Computed values

| compound | space group | theory | result | observed |
|---|---|---|---|---|
| MoW3O8 | Pm-3m | SevenNet-l3i5 (machine-learned potential) | bulk modulus 312 GPa | - |
| SiC | Ama2 | optPBE-vdW | energy of formation 0.73 eV per atom | SiC (cubic, beta, F-43m): formation enthalpy = -65.3 kJ/mol (298.15 K) |